Computed values

Q: What does RPBE//rev-vdW-DF2 give for CHC adlayer on Al-terminated D0_23 ZrAl$_{3}$(110) (1.47 nm² cell) (remark: not checked against measurements)?
A: The integral formation energy per adsorbate at 0.7 nm⁻², CH$_{4}$(g)/H$_{2}$(g) references is 3.70 eV, the integral formation energy per adsorbate at 2.7 nm⁻², CH$_{4}$(g)/H$_{2}$(g) references is 3.62 eV and the integral formation energy per adsorbate at 4.1 nm⁻², CH$_{4}$(g)/H$_{2}$(g) references is 3.66 eV.

Task: estimate the optB88-vdW//rev-vdW-DF2 result for an adlayer of EtCp on Co/Si-terminated CoSi2(110) (1.21 nm² cell) (remark: not checked against measurements; lies above a mixture of thinner and denser layers in rev-vdW-DF2).
Answer: integral formation energy per adsorbate at 4.1 nm⁻², CH$_{4}$(g)/H$_{2}$(g) references 6.62 eV

Q: What does rev-vdW-DF2 give for an adlayer of hfac on Al/Cu-terminated η2-CuAl(001) (axes b < c < a) (1.48 nm² cell, hfac: hexafluoroacetylacetonate) (remark: not checked against measurements; at best metastable in rev-vdW-DF2; a forced packing, past saturation)?
A: The ΔE$_{f}$ per adsorbate at θ = 3.4 nm⁻² (ref. H$_{2}$O(g), CH$_{4}$(g), HF(g), H$_{2}$(g)) is 7.98 eV.

Task: estimate the optB88-vdW//rev-vdW-DF2 result for an adlayer of SiF on Ir(100) (1.19 nm² cell).
Answer: adlayer energy of formation normalized per adsorbate, 0.8 adsorbates per nm², reference gases HF, SiH$_{4}$ and H$_{2}$ -4.06 eV, adlayer energy of formation normalized per adsorbate, 5.0 adsorbates per nm², reference gases HF, SiH$_{4}$ and H$_{2}$ -4.15 eV, adlayer energy of formation normalized per adsorbate, 7.6 adsorbates per nm², reference gases HF, SiH$_{4}$ and H$_{2}$ -4.00 eV, adlayer energy of formation normalized per adsorbate, 8.4 adsorbates per nm², reference gases HF, SiH$_{4}$ and H$_{2}$ -3.83 eV, adlayer energy of formation normalized per adsorbate, 10.1 adsorbates per nm², reference gases HF, SiH$_{4}$ and H$_{2}$ -3.56 eV and adlayer energy of formation normalized per adsorbate, 10.9 adsorbates per nm², reference gases HF, SiH$_{4}$ and H$_{2}$ -3.36 eV

Task: estimate the rev-vdW-DF2 result for an adlayer of CuCp on Al/Cu-terminated θ-CuAl2(101) (1.41 nm² cell) (remark: not checked against measurements).
Answer: mean formation energy per adsorbate at 0.7 per nm², against Cu(s), CH$_{4}$(g) and H$_{2}$(g) 5.10 eV, mean formation energy per adsorbate at 1.4 per nm², against Cu(s), CH$_{4}$(g) and H$_{2}$(g) 5.16 eV, mean formation energy per adsorbate at 3.6 per nm², against Cu(s), CH$_{4}$(g) and H$_{2}$(g) 5.51 eV and mean formation energy per adsorbate at 4.3 per nm², against Cu(s), CH$_{4}$(g) and H$_{2}$(g) 5.66 eV

Task: estimate the optB88-vdW//rev-vdW-DF2 result for an ethylcyclopentadienyl (EtCp) adlayer on Rh(100) (1.82 nm² cell) (remark: not checked against measurements).
Answer: integral formation energy per adsorbate at 0.6 nm⁻², CH$_{4}$(g)/H$_{2}$(g) references 4.20 eV, integral formation energy per adsorbate at 1.1 nm⁻², CH$_{4}$(g)/H$_{2}$(g) references 4.24 eV, integral formation energy per adsorbate at 1.7 nm⁻², CH$_{4}$(g)/H$_{2}$(g) references 4.27 eV, integral formation energy per adsorbate at 2.2 nm⁻², CH$_{4}$(g)/H$_{2}$(g) references 4.28 eV and integral formation energy per adsorbate at 2.8 nm⁻², CH$_{4}$(g)/H$_{2}$(g) references 4.38 eV